Calculated properties

Q: What does PBEsol give for Y2ScAlO6 (space group R-3)?
A: The electron effective mass is 0.83 m_e.

Task: estimate the r2SCAN+D3(BJ) result for HfZrS3Se (space group Cm) (remark: doubtful).
Answer: electron effective mass 0.64 m_e

Task: estimate the r2SCAN+D3(BJ) result for La2In2SeS5 (space group Cm).
Answer: electron effective mass 0.24 m_e

Task: estimate the HSE06+D3(BJ) result for C2H6Mg (space group P21/c) (on the lattice of C2H6Zn).
Answer: electron effective mass 0.54 m_e

Task: estimate the HSE06 result for GaAl2P3 (space group Cc) (+1% uniaxial strain along [100]).
Answer: electron effective mass 0.33 m_e

Q: What does r2SCAN give for AuS2Cl (space group C222_1) (+1% [100] uniaxial strain, lateral dimensions fixed)?
A: The electron effective mass is 0.59 m_e.

Q: What does TASK give for C7H6N2 (space group P21)?
A: The electron effective mass is 3.41 m_e.

Q: What does r2SCAN+D3(BJ) give for F (space group I4/m) (at 8 GPa)?
A: The electron effective mass is 2.12 m_e.

Task: estimate the r2SCAN+rVV10 result for Pb5GeO8 (space group P-1) (remark: doubtful).
Answer: electron effective mass 1.36 m_e

Q: What does LDA give for 3R-WS2 (space group R3m) (+1.5% shear strain between [1-100] and [11-20]) (remark: doubtful)?
A: The electron effective mass is 0.55 m_e.

Q: What does PBEsol give for LaYSc2O6 (space group P4/mmm)?
A: The electron effective mass is 0.58 m_e.

Q: What does r2SCAN give for Rb4In4As3P (space group P1) (fixed K4In4As3P cell) (remark: doubtful)?
A: The electron effective mass is 0.37 m_e.